Calculated properties

formula & system & functional & ΔΔE_TS (covered − clean, each vs. gas phase) [eV] \\
\hline
CN loss from CNC(CH2)NC* to give CH2CNC* and CN* on Ru(0001) with a pre-existing adlayer of 3.9 CN per nm² & slab cell with a surface area of 1.02 nm² & RPBE//rev-vdW-DF2 & 0.80 \\